First-principles data

Sc₂Cu₂Hf₂AsS₇ (P1), near configuration by WC (remark: doubtful: it includes the strain energy of another functional's geometry) → pair interaction energy (negative = attractive) -0.881 eV